Calculated properties

diffusion of the interstitial H along the coincidence interface of NiAl(110) with Ta-terminated WC-type TaN(0001) (matched at 13:20 surface cells, rotated by 16.1°, TaN strained by 1.5% and -0.6%) was studied in r²SCAN (remark: this method missed its lab check; an idealized interface), where its ΔE_m ([001]) equals 0.64 eV, its ΔE_m ([1-10]) equals 0.64 eV, its lowest-direction migration energy relative to bulk equals 0.09 eV and its migration barrier in the easiest direction minus the bulk's, plus the segregation energy equals -0.80 eV. Vacancy-assisted Ga migration in cubic RuTi (Pm-3m, cubic) (on Ru's site, paired with a vacancy of Ru) was studied in r²SCAN (remark: not checked against measurements; an upper bound; activation energies built on it missed their lab check), where its 3D migration barrier equals 4.28 eV and its peak energy of the highest impurity–vacancy exchange step, measured from the most strongly bound impurity–vacancy pair equals 3.57 eV. Vacancy-assisted Si migration in cubic RhAl (Pm-3m, cubic) (on Al's site, paired with a vacancy of Al) was studied in r²SCAN (remark: not checked against measurements; activation energies built on it missed their lab check), where its 3D migration barrier equals 2.32 eV and its peak energy of the highest impurity–vacancy exchange step, measured from the most strongly bound impurity–vacancy pair equals 1.76 eV. Vacancy-assisted Au migration in cubic OsAl (Pm-3m, cubic) (on Os's site, paired with a vacancy of Os) was studied in RPBE on r2SCAN geometries (remark: not checked against measurements; an upper bound; activation energies built on it missed their lab check), where its 3D migration barrier equals 2.97 eV and its peak energy of the highest impurity–vacancy exchange step, measured from the most strongly bound impurity–vacancy pair equals 2.00 eV. Within r²SCAN, C migration by the vacancy mechanism in HfSiO4 (I41/amd) (path: the lowest for long-range travel along one line, on O's site, paired with a vacancy of O, charge -2) (remark: not checked against measurements) is found to have an E_m of 3.79 eV. Li migration by the interstitial mechanism in Ti2AlN (P63/mmc) was studied in optB86b-vdW on r2SCAN geometries (remark: not checked against measurements; a structure wasn't relaxed in its final electronic state), where its in-plane migration barrier, (001) plane equals 0.53 eV, its E_m (3D), upper bound equals 3.92 eV and its solution energy at the highest saddle point, relative to bulk Li equals 2.42 eV. diffusion of the pair of substitutional Sb and a vacancy on Si sites along the (112)[1-10] symmetric tilt grain boundary in C11b MoSi2 was studied in GGA-PBEsol (remark: not checked against measurements), where its ΔE_m ([1-10]) equals 2.95 eV, its ΔE_m ([11-1]) equals 4.25 eV, its lowest-direction migration energy relative to bulk equals 1.97 eV and its migration barrier in the easiest direction minus the bulk's, plus the segregation energy equals -1.26 eV. Within optB86b-vdW on r2SCAN geometries, vacancy-assisted Ca migration in hexagonal TaN (P-62m, hexagonal) (on Ta's site, paired with a vacancy of Ta) (remark: not checked against measurements; activation energies built on it missed their lab check) is found to have an in-plane migration barrier, (001) plane of 3.73 eV, an E_m (3D), upper bound of 4.08 eV and a peak energy of the highest impurity–vacancy exchange step, measured from the most strongly bound impurity–vacancy pair of 1.57 eV. Vacancy-assisted Ta migration in orthorhombic IrSi (Pnma, orthorhombic) (on Ir's site, paired with a vacancy of Ir, axes b < a < c) was studied in r²SCAN (remark: not checked against measurements; an upper bound; activation energies built on it missed their lab check), where its migration barrier E_m (∥ [010]) equals 3.31 eV, its upper limit of the migration energy within the (100) plane equals 3.55 eV, its E_m (3D), upper bound equals 3.66 eV and its peak energy of the highest impurity–vacancy exchange step, measured from the most strongly bound impurity–vacancy pair equals 3.02 eV. Br migration by the interstitial mechanism in α-quartz GeO2 (P3121) (path: the lowest for long-range travel along one line, charge +1) was studied in r²SCAN (remark: not checked against measurements), where its E_m equals 0.98 eV, its migration volume ΔV_m = ∂E_m/∂P equals 7.9 Å³, its biaxial strain sensitivity of the activation energy for migration, (001) plane, tension positive equals -38 meV/%, its (∂E_m/∂ε)_min over orientations, uniaxial stress along [100], tension positive equals -56 meV/% and its largest (most positive) strain coefficient of the migration energy among orientations, under uniaxial tension along [100] equals 18 meV/%. Interstitial Sn diffusion in hexagonal ZrB2 (P6/mmm, hexagonal) was studied in PBEsol on r2SCAN geometries (remark: not checked against measurements; a lower path may be missing), where its in-plane migration barrier, (001) plane equals 3.79 eV, its E_m (3D), upper bound equals 6.26 eV and its interstitial migration energy E_m along a path that never takes a substitutional site equals 1.97 eV. Vacancy-assisted Rh migration in hexagonal MoP (P-6m2, hexagonal) (on Mo's site, paired with a vacancy of Mo) was studied in optB86b-vdW on r2SCAN geometries (remark: not checked against measurements; activation energies built on it missed their lab check), where its in-plane migration barrier, (001) plane equals 3.81 eV, its E_m (3D), upper bound equals 5.33 eV and its peak energy of the highest impurity–vacancy exchange step, measured from the most strongly bound impurity–vacancy pair equals 1.44 eV. Within r²SCAN, vacancy-assisted Ir migration in cubic Ni3Si (Pm-3m, cubic) (on Ni's site, paired with a vacancy of Ni) (remark: not checked against measurements; activation energies built on it missed their lab check) is found to have a 3D migration barrier of 1.45 eV and a peak energy of the highest impurity–vacancy exchange step, measured from the most strongly bound impurity–vacancy pair of 1.45 eV. Within RPBE, diffusion of the pair of substitutional Al and a vacancy on Si sites along the Σ3 (111)[1-10] symmetric tilt grain boundary in fluorite NiSi2 (remark: not checked against measurements) is found to have a ΔE_m ([1-10]) of 1.35 eV, a ΔE_m ([11-2]) of 1.35 eV, a lowest-direction migration energy relative to bulk of 0.09 eV and a migration barrier in the easiest direction minus the bulk's, plus the segregation energy of 0.97 eV. Vacancy-assisted Be migration in trigonal Ni2Al3 (P-3m1, trigonal) (on Ni's site, paired with a vacancy of Ni) was studied in optB86b-vdW on r2SCAN geometries (remark: not checked against measurements; the whole cell distorts, so it may depend on the cell's size; an upper bound; activation energies built on it missed their lab check), where its in-plane migration barrier, (001) plane equals 2.42 eV, its E_m (3D), upper bound equals 2.58 eV and its peak energy of the highest impurity–vacancy exchange step, measured from the most strongly bound impurity–vacancy pair equals 2.08 eV. Vacancy-assisted Ti migration in cubic RuAl (Pm-3m, cubic) (starting from Ti on Ru's site and a vacancy of Ru, whose lowest pair has Ti moved to Al's site) was studied in optB86b-vdW on r2SCAN geometries (remark: not checked against measurements; an upper bound; activation energies built on it missed their lab check), where its 3D migration barrier equals 2.42 eV and its peak energy of the highest impurity–vacancy exchange step, measured from the most strongly bound impurity–vacancy pair equals 1.75 eV.